r2SCAN run on MgZnSe₂ in Pmc2₁, no. 26, (010)-oriented surface, 14.2 Å film finished: calculated energy gap = 2.65 eV
HSE06 run on SrZnBiSb in I4/mmm, (100) surface, 4.5 Å film finished: calculated energy gap = 0.93 eV